Computed values

Task: estimate the HSE06 ΔSCF on r²SCAN+rVV10 geometries result for a surface Hf atom (bonded to 4 F and 4 O; 2.2 Å below the adsorbate-free surface's top heavy atom) beside intact adsorbed SiH2(NHtBu)2 on fluorinated monoclinic HfO2(-111) surface (18.3 F/nm²) (adsorbed at an areal density of 0.76/nm²) (remark: its lab check passed, but had no case like this; the surface is metastable, as it has a lower form; its calibration, in a metal, may not carry over; a bond of the surface opens; less sure, as electrons probably drifted into a level that the hole pulls down; less sure for a transition metal in a compound).
Answer: BE(Hf 4f7/2) relative to E_vac of the surface prior to adsorption (single-line experimental calibration) 24.92 eV